According to GGA-PBEsol, 3R-ScCuO<sub>2</sub> ((10-10) in-plane biaxial strain of +2%) (remark: doubtful) has a lattice thermal conductivity (κ<sub>xx</sub> + κ<sub>yy</sub> + κ<sub>zz</sub>)/3 at room temperature of 19.38 W/(m·K), a c-axis κ<sub>lat</sub> at room temperature of 27.29 W/(m·K) and a directionally averaged lattice thermal conductivity at room temperature without isotope scattering of 19.74 W/(m·K).
According to PET-MAD-S 1.6 (machine-learned potential), BAlP<sub>2</sub> (R3m, rhombohedral) has a lattice thermal conductivity (κ<sub>xx</sub> + κ<sub>yy</sub> + κ<sub>zz</sub>)/3 at room temperature of 78.80 W/(m·K), a phonon thermal conductivity perpendicular to the c-axis at room temperature of 75.74 W/(m·K), a c-axis κ<sub>lat</sub> at room temperature of 84.92 W/(m·K) and a directionally averaged lattice thermal conductivity at room temperature without isotope scattering of 80.05 W/(m·K).
According to PET-OMAD-S (machine-learned potential), cubic BAs (F-43m, cubic) ((111) in-plane biaxial strain of +2.4%) has a lattice thermal conductivity (κ<sub>xx</sub> + κ<sub>yy</sub> + κ<sub>zz</sub>)/3 at room temperature of 746.3 W/(m·K), a phonon thermal conductivity perpendicular to the c-axis at room temperature of 730.8 W/(m·K), a c-axis κ<sub>lat</sub> at room temperature of 777.5 W/(m·K) and a directionally averaged lattice thermal conductivity at room temperature without isotope scattering of 819.3 W/(m·K). In the lab, unstrained BAs (cubic, F-43m) shows a thermal conductivity of 1300 W/(m K). In the lab, unstrained BAs (zincblende, F-43m) shows a thermal conductivity of 1300 W/(m K) (single crystal, 298 K) and a thermal conductivity of 1200 W/(m K) (single crystal, two-step CVT growth).
At the PET-OMAD-S (machine-learned potential) level, HgZn<sub>2</sub>S<sub>3</sub> (P3m1, trigonal) (remark: doubtful) shows a lattice thermal conductivity (κ<sub>xx</sub> + κ<sub>yy</sub> + κ<sub>zz</sub>)/3 at room temperature of 2.898 W/(m·K), a phonon thermal conductivity perpendicular to the c-axis at room temperature of 3.530 W/(m·K), a c-axis κ<sub>lat</sub> at room temperature of 1.634 W/(m·K) and a directionally averaged lattice thermal conductivity at room temperature without isotope scattering of 2.988 W/(m·K).